Calculated properties

Sc2Ga4YAlN8 (No. 119) / PET-MAD-S 1.6 (machine-learned potential) / cell volume per atom 13 Å^3/atom
Nb3Ga2 (No. 127), substitutional silicon impurity at the gallium site, 12.5% Si doping / PBEsol / cell length a 6.850 Å / c-axis lattice parameter 3.481 Å / mean distance between the dopant and its 9 nearest neighbours 2.627 Å / relative variation of the volume per atom -0.642 %
zinc-blende gallium bismuthide (110) (No. 216), thickness t = 13.4 Å / PBE+D3(BJ) (remark: doubtful: it includes the strain energy of another functional's geometry) / surface energy per unit area 0.5 J/m²
VS2 (vanadium disulfide) (No. 164), atomically thin sheet, 3 ML / PBE+D3(BJ) / average nearest-neighbor distance ⟨d_NN⟩ 2.332 Å / distance between the outermost atomic planes 14.21 Å / mean interlayer d-spacing 5.628 Å
ScSbSe2Te (No. 160), atomically thin sheet, 1-layer / r2SCAN (remark: doubtful) / ionisation energy 4.8 eV
Pb6SSe3Te2 (No. 156) / PBE0 / theoretical maximum gap around the Fermi energy 1.523 eV / theoretical gap between the highest occupied and lowest unoccupied levels 1.523 eV
CuPt-ordered Ga2PAs, neutral arsenic-on-phosphorus antisite defect, pure-element reservoirs, 28-atom supercell / SevenNet-0 (machine-learned potential) / formation energy E_f 0.2 eV
GaAlNAs (No. 156), substitutional beryllium impurity at the aluminum site, at a (0001) biaxial strain of -1% (ordered structure's axes), site fraction 1/9 / revTPSS (remark: doubtful: it includes the strain energy of another functional's geometry) / substitution energy -0.3 eV